Computed values

We ran transition-state theory on ωB97M-V on the gas-phase reaction VBr4 + NH3 → VBr3(NH2) + HBr (remark: not checked against measurements; the barrier from the reactants' complex may be much higher) and found that its log10 k$_{eff}$ (s⁻¹) per molecule at 100 Pa co-reactant pressure and 200 °C is -5.0, its log10 k$_{eff}$ (s⁻¹) per molecule at 100 Pa co-reactant pressure and 300 °C is -3.6 and its log10 k$_{eff}$ (s⁻¹) per molecule at 100 Pa co-reactant pressure and 400 °C is -2.6.
We ran RPBE at r²SCAN's lattice on a complex of N on the O site and N on the O site in sapphire (aluminum oxide) (C1 geometry, q = 0) and found that its d(N–N) at the defect is 1.706 Å.
When a C atom (in CHO2; bonded to H and 2 O) of reacted HCOOH (split into CHO2 (on Si) and H (on O)) on dried amorphous SiO$_2$ substrate with exposed, strained silicon sites and 1.4 × 10¹⁴ free OH groups per cm² (surface coverage 0.69 nm⁻²) is calculated with PBEsol ΔSCF on r²SCAN+rVV10 geometries (remark: not checked against measurements; one small patch, and a learned potential made the glass; the surface is metastable, as it has a lower form; other products may be lower; less sure, as electrons probably drifted into a level that the hole pulls down), the C 1s core-level binding energy shift ΔE$_B$ referenced to C coordinated by H and 2 O in the free HCOOH molecule is -0.26 eV.
We ran HSE06 on r²SCAN geometries on an O atom (bonded to 1 In, 1 Ga and 1 Zn; 2.83 Å from the defect) at an O vacancy holding one H (charge -1; as H on metal; the missing O was bonded to 3 Ga; nearest metals Ga at 1.4 Å, In at 2.1 Å, Zn at 2.4 Å, Ga at 3.3 Å and Ga at 3.4 Å) in amorphous 1:3:2 indium-gallium-zinc oxide (remark: such values missed their lab check; a learned potential made the glass; metals trap two of the electrons, and in HSE06 such forms are almost never as stable as charge +1) and found that its C_Q (e²qQ/h) of ¹⁷O is 5.04 MHz.